Computed values

Q: What does r²SCAN give for C on O's site next to Sr on Zr's site in monoclinic ZrO2 (P21/c) (charge -2, at a 4-fold site of O, C1 symmetry) (remark: the structure may be metastable in r2SCAN)?
A: The C–O bond length at the defect is 1.544 angstrom and the total spin magnetic moment is 0 μ_B.